Compound  Space group  Case  Functional  Calculated E_gap [eV]
MoPt₂Se₅Te  Cm, no. 8  under uniaxial strain of +0.75% in the [010] direction  DFT-HSE06  0.48